Calculated properties

- amorphous In-Ga-Zn oxide (In:Ga:Zn = 4:2:3), Ga atom (bonded to 4 O; 3.24 Å from the defect) at an O vacancy (charge +2; the missing O was bonded to 1 In, 1 Ga and 2 Zn; nearest metals Zn at 2.3 Å, Zn at 2.3 Å, Ga at 2.9 Å, Ga at 3.2 Å and In at 3.7 Å): LAK on r²SCAN geometries (remark: such values missed their lab check; a learned potential made the glass; includes a lasting rearrangement of the glass) nuclear quadrupole coupling constant C_Q of ⁷¹Ga 23.3 MHz
- low-density amorphous InGaZnO4 (5.24 g/cm³), Ga atom (bonded to 4 O at 1.80 to 1.87 Å), sample 3, generated by quenching, no defect introduced: HSE06 on r²SCAN geometries (remark: such values missed their lab check; a learned potential made the glass) nuclear quadrupole coupling constant C_Q of ⁷¹Ga -16.2 MHz
- amorphous In-Ga oxide (In:Ga = 1:1), Ga atom (bonded to 5 O; 3.24 Å from the defect) at an O vacancy holding one H (charge +1; as H on metal; the missing O was bonded to 3 In and 1 Ga; nearest metals Ga at 1.8 Å, In at 2.3 Å, In at 2.4 Å, Ga at 3.2 Å and In at 3.3 Å): DFT-r2SCAN (remark: such values missed their lab check; a learned potential made the glass) nuclear quadrupole coupling constant C_Q of ⁷¹Ga -14.5 MHz, quadrupole asymmetry parameter η 0.35
- amorphous Ga2O3, Ga atom (bonded to 4 O; 3.39 Å from the defect) at interstitial H (charge +1; as a hydroxyl; nearest metals Ga at 2.4 Å, Ga at 2.5 Å, Ga at 3.0 Å, Ga at 3.3 Å and Ga at 3.4 Å): HSE06 on r²SCAN geometries (remark: such values missed their lab check; a learned potential made the glass) nuclear quadrupole coupling constant C_Q of ⁷¹Ga 21.9 MHz
- non-crystalline In–Ga–Zn oxide with [In]:[Ga]:[Zn] = 2:3:1, Ga atom (bonded to 4 O; 2.65 Å from the defect) at interstitial H (charge -1; as a hydroxyl; nearest metals Ga at 2.5 Å, Ga at 2.7 Å, In at 2.8 Å, In at 3.0 Å and Ga at 3.2 Å): HSE06 on r²SCAN geometries (remark: such values missed their lab check; a learned potential made the glass; it may ionize in a larger cell; metals trap two of the electrons, and in HSE06 such forms are almost never as stable as charge +1) nuclear quadrupole coupling constant C_Q of ⁷¹Ga 16.8 MHz
- non-crystalline In-Ga oxide of metal composition In:Ga = 1:2, Ga atom (bonded to 5 O at 1.87 to 2.10 Å), sample 1, generated by quenching, no defect introduced: HSE06 on r²SCAN geometries (remark: such values missed their lab check; a learned potential made the glass) nuclear quadrupole coupling constant C_Q of ⁷¹Ga -24.0 MHz
- non-crystalline In-Ga oxide of metal composition In:Ga = 1:5, Ga atom (bonded to 4 O; 3.11 Å from the defect) at interstitial H (charge -1; as H on metal; nearest metals Ga at 1.7 Å, In at 2.0 Å, Ga at 3.1 Å, Ga at 3.2 Å and Ga at 3.2 Å): HSE06 on r²SCAN geometries (remark: such values missed their lab check; a learned potential made the glass; usually not the lowest form at this charge; includes a lasting rearrangement of the glass) nuclear quadrupole coupling constant C_Q of ⁷¹Ga 19.7 MHz
- non-crystalline In–Ga–Zn oxide with [In]:[Ga]:[Zn] = 1:3:2, Ga atom (bonded to 4 O at 1.83 to 1.87 Å) (the lower in coupling of 2 such), sample 5, generated by quenching, no defect introduced: LAK on r²SCAN geometries (remark: such values missed their lab check; a learned potential made the glass) nuclear quadrupole coupling constant C_Q of ⁷¹Ga 10.3 MHz
- non-crystalline In–Ga–Zn oxide with [In]:[Ga]:[Zn] = 2:2:1, Ga atom (bonded to 4 O at 1.84 to 1.90 Å), sample 3, generated by quenching, no defect introduced: r²SCAN with semicore states (remark: such values missed their lab check; a learned potential made the glass; the sign means little, as η is near 1) nuclear quadrupole coupling constant C_Q of ⁷¹Ga 14.3 MHz
- non-crystalline In–Ga–Zn oxide with [In]:[Ga]:[Zn] = 1:1:2, Ga atom (bonded to 4 O; 3.80 Å from the defect) at an O vacancy holding two H (charge +2; as one H on metal and a hydroxyl; the missing O was bonded to 1 In and 3 Zn; nearest metals Zn at 2.0 Å, Zn at 2.0 Å, In at 2.1 Å, Zn at 2.4 Å and Zn at 3.6 Å): DFT-r2SCAN (remark: such values missed their lab check; a learned potential made the glass) nuclear quadrupole coupling constant C_Q of ⁷¹Ga -14.6 MHz, quadrupole asymmetry parameter η 0.68
- non-crystalline Ga-Zn oxide of metal composition Ga:Zn = 1:1, Ga atom (bonded to 4 O; 3.94 Å from the defect) at an O vacancy holding two H (charge 0; as two H on metals; the missing O was bonded to 2 Ga and 1 Zn; nearest metals Ga at 1.8 Å, Zn at 1.9 Å, Ga at 2.2 Å, Zn at 3.2 Å and Ga at 3.2 Å): DFT-r2SCAN (remark: such values missed their lab check; a learned potential made the glass) nuclear quadrupole coupling constant C_Q of ⁷¹Ga 20.8 MHz, quadrupole asymmetry parameter η 0.40